orthorhombic TmVO₃, (121) facet, terminated by 2 O, with 2 O and O beneath, from the bulk band edges / HSE06 hybrid DFT (remark: 4f levels left out) / valence band maximum below the vacuum level: 5.55 eV
Na2Te [Fm-3m], (111) surface, ending in Na over Te, from the bulk band edges / HSE06 hybrid DFT / valence band maximum below the vacuum level: 4.53 eV
orthorhombic Cs₃HgBr₅ [No. 62], (011) facet, Br-terminated, with Br and Cs beneath, from the bulk band edges / HSE06 hybrid DFT / valence band maximum below the vacuum level: 6.98 eV
trigonal SrZn₂N₂ [No. 164], (0001) facet, Zn-terminated, with N beneath, from the bulk band edges / HSE06 hybrid DFT / valence band maximum below the vacuum level: 4.41 eV